Q: What does r²SCAN molecular dynamics give for one impact of a neutral 25 eV Ar atom on F-bearing amorphous Al2O3, rearranged (0° incidence, line of flight 1.32 Å from F located 0.7 Å above the top and 1.45 Å from Al located 0.5 Å under the top, surface temperature 0 K) (remark: one trajectory, not a mean; a learned potential made the glass)?
A: The maximum recoil energy of any F target atom is 5.62 eV.